| compound | space group | case | functional | result |
|---|---|---|---|---|
| trigonal ordered MoS0.5Se1.5 | P3m1 | - | r2SCAN+D3(BJ) | lattice parameter a 3.268 Å; c lattice constant 12.83 Å |
| monoclinic MgZn5S3Te3 | Pm | zinc-site gallium (Ga_Zn) (site 2 of 5), 1-in-10 replacement | r²SCAN | lattice parameter a 7.137 Å; length of lattice vector b 4.126 Å; c lattice constant 10.11 Å; average distance from the dopant site to its 4 nearest neighbors 2.598 Å; relative variation of the volume per atom 1.552 % |
| 2H-tungsten diselenide | - | selenium-site bromine (Br_Se), 25% Br doping, +1% biaxial strain in the (0001) plane | PBE+D3(BJ) | lattice parameter a 3.310 Å; c lattice constant 13.11 Å; average distance from the dopant site to its 3 nearest neighbors 2.712 Å; relative variation of the volume per atom 3.046 % |
| AlNi intermetallic | - | film, in (110) orientation,, film thickness ~10 Å | PBE | lattice parameter a 2.893 Å; length of lattice vector b 4.091 Å; mean nearest-neighbor separation 2.464 Å; thickness between the outermost atoms 8.315 Å |
| ZrTi2NbN4 | R3m | - | PBEsol | lattice parameter a 3.065 Å; c lattice constant 30.13 Å; ρ_calc 6.825 g/cm^3; mean nearest-neighbor separation 2.151 Å; smallest interatomic separation 2.107 Å |
| trigonal TlAlPAs | P3m1 | thallium-site tin (Sn_Tl), 1-in-9 replacement | PBEsol | lattice parameter a 4.093 Å; c lattice constant 6.847 Å; average distance from the dopant site to its 4 nearest neighbors 2.580 Å; relative variation of the volume per atom -0.132 % |
| monoclinic LuScTa2O8 (lutetium scandium tantalum oxide) | P2 | - | PBE | lattice parameter a 4.902 Å; length of lattice vector b 5.753 Å; c lattice constant 5.181 Å |
| Sn2Si4C5Ge | Pm | In substituting for Sn (4-fold site), 1 in 4 | r²SCAN | lattice parameter a 4.617 Å; length of lattice vector b 3.179 Å; c lattice constant 10.81 Å; average distance from the dopant site to its 2 nearest neighbors 2.355 Å; relative variation of the volume per atom -0.166 % |